Calculated properties

With PBE0-D3(BJ), we obtain for the gas-phase reaction MgBr2 + NH3 → MgBr(NH2) + HBr (remark: not checked against measurements) a heat of reaction at 298 K (ΔH, negative if exothermic) of 142.4 kJ mol⁻¹ and an entropy of reaction, ΔS_rxn (T = 298 K, P = 1 bar) of 15 J/(mol K).
Calculations on the gas-phase reaction InCl2(NHEt) → InCl2(NH2) + C2H4 with ωB97M(2)//PBE0-D3(BJ) (remark: not checked against measurements) yield a heat of reaction at 298 K (ΔH, negative if exothermic) of 67.3 kJ mol⁻¹.